Simulation summary

[r2SCAN] silicon (Si) (No. 227), (111) cleavage with H occupying interstitial sites on the fracture plane, hydrogen sheet concentration 15.61/nm², equivalent to 2 in each primitive planar cell, neutral supercell, split at an interlayer distance of 2.36 Å (remark: the guests by themselves already part the crystal; on a k-mesh that may miss the band edges): theoretical band gap (at a rigid opening of 0.25 Å) = 1.05 eV, theoretical band gap (at a rigid opening of 0.45 Å) = 1.05 eV, theoretical band gap (at a rigid opening of 0.6 Å) = 1.05 eV, theoretical band gap (at a rigid opening of 0.65 Å) = 1.05 eV, theoretical band gap (at a rigid opening of 0.9 Å) = 1.05 eV, theoretical band gap (at a rigid opening of 1.4 Å) = 1.05 eV